Calculated properties

crystal  space group  system  method  remark  result
La4Te2SeS  P2/m  I substituting for Se, 1 in 4  optB88-vdW  doubtful: the average over energy may be far from the value at the Fermi level itself, and can even change the other way  electronic density of states near the Fermi level (within about 0.4 eV) 0.491 states/eV per atom
MgMnAu2  P4/mmm  Zn substituting for Mn, 1 in 8  PBEsol  -  electronic density of states near the Fermi level (within about 0.4 eV) 0.404 states/eV per atom; electron spin polarization in an energy window around E$_F$ -28.22 %; net magnetic moment of the simulation cell (spin only) 28.37 μ_B; highest spin magnetic moment among all atomic sites 3.929 μ_B